Simulation summary

Q: What does Boltzmann equation in PET-MAD, on a structure that the potential relaxed and DFT didn't give for LaYB2O6 (space group P21/c) (temperature: 300)?
A: The κ_C/(κ_P + κ_C) at 300 K (phonon BTE, ML potential) is 45.86 %, the 4ph share of the total scattering rate of heat-carrying phonons at 300 K (phonon BTE with an ML potential) is 9.8 %, the MLIP-BTE mean free path Λ_50 at 50% thermal conductivity accumulation at 300 K is 2.1 nm, the MLIP lattice thermal conductivity in the a direction at 300 K from the phonon BTE is 1.25 W/(m K), the lattice thermal conductivity along the b axis at 300 K from the Boltzmann transport equation with a machine-learning potential is 1.25 W/(m K) and the lattice thermal conductivity along the c axis at 300 K (BTE, MLIP) is 1.09 W/(m K).

Q: What does r²SCAN+rVV10 give for ordered Sn0.5Ge0.5S (space group P21/m)?
A: The ρ_calc is 3.93 g/cm^3, the energy relative to competing phases is 178 meV/atom, the cohesive energy is 3.66 eV atom⁻¹ and the DOS at the Fermi level is 0.12 per eV per atom.

Q: What does r2SCAN give for Se5S (space group C2)?
A: The formation enthalpy is 0.02 eV atom⁻¹.

Task: estimate the r2SCAN result for the (01-18) Ge2Te3 surface (space group R-3m).
Answer: workfunction 4.93 eV

Task: estimate the HSE06 result for Be7SnTe8 (space group P3m1).
Answer: computed band gap E_g 1.01 eV

Task: estimate the r²SCAN+rVV10 result for CsAlSb4 (space group Pnma).
Answer: formation enthalpy -0.34 eV atom⁻¹

Task: estimate the r2SCAN result for FeW6O12 (space group R3).
Answer: maximum magnetic moment on an individual atom 3.38 μB, magnetisation μ_0M 0.00 T and energy advantage of parallel spin alignment over the best alternative arrangement -2 meV per magnetic atom

Task: estimate the HSE06 result for RbBaYSe3 (space group C2/m).
Answer: computed direct gap E_g^dir 3.07 eV

Task: estimate the r2SCAN result for the (110) Y3Ga3Cr2O12 surface (space group Ia-3d).
Answer: surface energy σ 2.28 J/m²

Q: What does r2SCAN give for Li2PdZn (space group Fm-3m)?
A: The formation enthalpy is -0.32 eV atom⁻¹.

Q: What does r²SCAN+rVV10 give for Li3Hf3Ta2Co5Ge5 (space group C2)?
A: The incompressibility is 170 GPa.

Task: estimate the r2SCAN result for MgTcC2 (space group P63/mmc).
Answer: formation enthalpy 0.32 eV atom⁻¹

Task: estimate the isotropic Eliashberg theory in r²SCAN result for CaGe (space group Pnma) (spin-orbit: if heavy).
Answer: isotropic Eliashberg T_c 0.0 K

Task: estimate the optB86b-vdW result for 1T-PtS2.
Answer: magnetic moment 0.00 μB/atom

Task: estimate the r2SCAN result for the (12-32) rhombohedral BaTiO3 surface (space group R3m).
Answer: surface energy σ 1.06 J/m²

Q: What does r2SCAN give for HoCr6Ge4C (space group R-3m)?
A: The ρ_calc is 7.43 g/cm^3, the energy relative to competing phases is 53 meV/atom and the DOS at the Fermi level is 0.44 per eV per atom.

Task: estimate the Boltzmann equation in r²SCAN result for AlS (space group P2/m) (temperature: 300).
Answer: average lattice thermal conductivity at 300 K from the Boltzmann transport equation with r2SCAN 11.37 W/(m K), lowest directional κ_L at 300 K (r2SCAN) 4.84 W/(m K), lattice thermal conductivity anisotropy κ_max/κ_min at 300 K (r2SCAN) 4.2, mode-averaged phonon linewidth normalized by frequency at 300 K with the r2SCAN meta-GGA 0.8 % and proportion of κ_L due to wave-like phonon tunnelling at 300 K (Boltzmann equation, r2SCAN) 1.48 %

Q: What does an optimally tuned hybrid with spin-orbit coupling give for ordered Ga0.5Al0.5SiAs (space group P63mc)?
A: The computed band gap E_g is 1.80 eV.

Q: What does PBEsol, with HSE06's band energies give for molybdenite (MoS2) (space group P63/mmc) (carriers: electrons)?
A: The acoustic-mode share of the resistance to electron transport, to the nearest 5 percent is 25 % and the electron density-of-states effective mass (HSE06) is 2.35 mₑ.

Task: estimate the r2SCAN result for HfNb2C2 (space group Immm).
Answer: magnetic moment 0.00 μB/atom

Q: What does r2SCAN give for InGa2Al10Sb11As2 (space group C2)?
A: The magnetic moment is 0.00 μB/atom.

Task: estimate the AMSET without the carriers' screening of phonons (r²SCAN's bands fitted to HSE06's, with spin-orbit coupling) result for BiRuTe (space group P21/c) (temperature: 600, bands: hse06, carriers: holes, doping: 19).
Answer: p-type Seebeck coefficient S (10¹⁹ cm⁻³, 600 K, AMSET) 397 uV/K, p-type PF_max (AMSET, 600 K) 39.4 μW/(cm K²), peak thermoelectric power factor (PF) for holes along the most favorable axis calculated with AMSET at 600 K 43.5 μW/(cm K²), p-type power factor anisotropy at 600 K (AMSET, best-axis peak over worst-axis value at the same doping) 1.3 and dimensionless figure of merit at 600 K, optimized over hole concentration, for an assumed phonon thermal conductivity 1.27

Q: What does phonons alone in r²SCAN, at 300 K give for Sc3BeB3S (space group P3m1) (spin-orbit: if heavy)?
A: The intrinsic (phonon-limited) resistivity ρ at 300 K is 34.32 uOhm cm and the electronic mean free path ℓ at T = 300 K from r²SCAN, with any spin–orbit coupling correction included is 5.0 nm.

Q: What does AMSET without the carriers' screening of phonons (r²SCAN's bands fitted to HSE06's, with spin-orbit coupling) give for AgHg2AlTe4 (space group I-42m) (temperature: 600, bands: hse06, carriers: holes, doping: 19)?
A: The p-type Seebeck coefficient S (10¹⁹ cm⁻³, 600 K, AMSET) is 380 uV/K, the p-type PF_max (AMSET, 600 K) is 10.9 μW/(cm K²), the peak thermoelectric power factor (PF) for holes along the most favorable axis calculated with AMSET at 600 K is 10.9 μW/(cm K²), the p-type power factor anisotropy at 600 K (AMSET, best-axis peak over worst-axis value at the same doping) is 1.0 and the dimensionless figure of merit at 600 K, optimized over hole concentration, for an assumed phonon thermal conductivity is 0.46.

Q: What does HSE06 give for ZnMnSnN3 (space group C222)?
A: The computed band gap E_g is 1.55 eV.

Q: What does r2SCAN give for Al16Sb15Te (space group I-43m)?
A: The shear elastic modulus is 21 GPa and the Young's modulus (Y) is 56 GPa.

Task: estimate the r²SCAN+U+rVV10 result for Rb2Ni3O7 (space group P-1).
Answer: shear elastic modulus 26 GPa and Young's modulus (Y) 71 GPa

Task: estimate the PBEsol result for the (111) LiNbGa2 surface (space group P4/mmm).
Answer: workfunction 4.19 eV

Q: What does vdW-DF3-opt2 give for Ge2TeSe2 (space group P4/nmm)?
A: The magnetic moment is 0.00 μB/atom.

Q: What does r2SCAN give for Hf2Zr2Ta2O13 (space group C2/m)?
A: The formation enthalpy is -3.49 eV atom⁻¹.

Q: What does r2SCAN give for the (210) HfPt2 surface (space group Fm-3m) (remark: perhaps lowered by a distortion)?
A: The surface energy σ is 1.08 J/m².

Task: estimate the r²SCAN+rVV10 result for CsGeCl3 (space group P21/c).
Answer: shear elastic modulus 5 GPa and Young's modulus (Y) 12 GPa